Calculated properties

| Compound | Space group | System | Functional | Result |
|---|---|---|---|---|
| Ca9In3O2 | P-3m1 | Sn substituting for In (site 2 of 2), 1 in 6 | r2SCAN | unit-cell parameter a 6.984 Å; c lattice constant 8.536 Å; mean dopant-site bond length (CN = 12) 3.484 Å; ΔV/V (per-atom volumes) -0.625 % |
| orthorhombic LaTaO₄ | - | point defect Br_O (site 3 of 4), 1 in 16 | PBEsol | unit-cell parameter a 3.962 Å; b 14.95 Å; c lattice constant 5.818 Å; d_avg (doped site to nearest atom) 2.524 Å; ΔV/V (per-atom volumes) 6.438 % |